Computed values

ordered Bi2Te2Se0.5S0.5 in P2/m, monoclinic, -2.25% uniaxial strain along [010] by HSE06+D3 => computed E_gap 0.8 eV
sellaite (magnesium fluoride) by PBEsol+D3 => frequency of the lowest Γ-point optical mode (negative values denote imaginary frequencies) 71.00 1/cm